First-principles data

Within LDA on r2SCAN geometries, the antiphase boundary on (110) in AlSb (F-43m) (after sliding sideways from the ideal structure, under 2% compressive biaxial strain in the plane) (remark: not checked against measurements) is found to have a fault energy of 441 mJ/m².